{"compound": "gas-phase reaction HfI4 + Si(OSiH3)3 → HfI3 + SiI(OSiH3)3", "system": "second reactant: a molecular model of an E′ centre, which is a threefold Si with an unpaired electron; surface modeled: silica", "method": "transition-state theory with Eckart tunneling on r2SCAN-D4//ωB97X-D3(BJ)", "remark": "not checked against measurements; another of the model's groups binds in the highest saddle, which may lie too low; overstated, as the saddle lies below the reactants; strong spin-orbit coupling is left out", "base-10 logarithm of the limiting high-pressure rate constant k∞ in cm³ molecule⁻¹ s⁻¹ at 100 °C": -17.1, "base-10 logarithm of the limiting high-pressure rate constant k∞ in cm³ molecule⁻¹ s⁻¹ at 200 °C": -17.0, "base-10 logarithm of the limiting high-pressure rate constant k∞ in cm³ molecule⁻¹ s⁻¹ at 300 °C": -16.9, "base-10 logarithm of the limiting high-pressure rate constant k∞ in cm³ molecule⁻¹ s⁻¹ at 400 °C": -16.7}
{"compound": "Al(CH3)3 on the (321) surface of molybdenum", "method": "rev-vdW-DF2", "remark": "some starts fell apart, so it may be short-lived", "ΔE_ZPE,ads [eV]": -0.01, "total net Bader charge summed over the adsorbate atoms [e]": -0.22, "ΔWF on adsorption, 1.11 nm² per adsorbate [eV]": -0.31, "top harmonic vibrational frequency of the adsorbed species [1/cm]": 3000}
{"compound": "a-SiO2 (4.1 OH/nm²)", "system": "surface O atom (bonded to Si, and to Hf of the adsorbate; 0.5 Å below the adsorbate-free surface's top heavy atom; one of 2 alike) beside the adsorbed product of the step O-H* + O-HfBr3* → (O)2HfBr2* + HBr (earlier: HfBr4 binds at O-H and loses Br as HBr), θ = 0.69 nm⁻²", "method": "r2SCAN ΔSCF on r2SCAN+rVV10 geometries", "remark": "its lab check passed, but had no case like this; one small patch, and a learned potential made the glass; the surface is metastable, as it has a lower form; the product may have lower forms", "O 1s BE (vs. E_vac of the adsorbate-free surface, one-point calibration to experiment) [eV]": 537.54, "O 1s chemical shift referenced to the substrate's own O 1s line [eV]": -0.66, "initial-state term of ΔEB(O 1s) relative to the substrate line [eV]": -0.13, "final-state term of ΔEB(O 1s) relative to the substrate peak [eV]": -0.53}
{"compound": "diamond cubic Si", "system": "Co_i–B_Si center, charge 0, spin 1, about C3v symmetry, nucleus: Si with 4 Si at 2.36 to 2.39 Å and 1 Co at 2.79 Å, 2.79 Å from the atom with the most spin, mean of 3 alike", "method": "r2SCAN on HSE06 geometries", "site spin magnetisation (Voronoi-cell integration) [electrons]": 0.002}